DFT results

Q: What does HSE06 on r2SCAN geometries give for an In atom (bonded to 5 O and 1 H; to 6 O without the defect; 2.33 Å from the defect) at an O vacancy holding one H (charge -1; as H on metal; the missing O was bonded to 3 In and 1 Zn; nearest metals Zn at 1.6 Å, In at 1.9 Å, In at 2.4 Å, In at 2.4 Å and Ga at 3.5 Å) in amorphous InGaZnO4 (remark: such values missed their lab check, which had only other elements; a learned potential made the glass; metals trap two of the electrons, and in HSE06 such forms are almost never as stable as charge +1)?
A: The ¹¹⁵In nuclear quadrupole coupling constant (C_Q) is -196 MHz.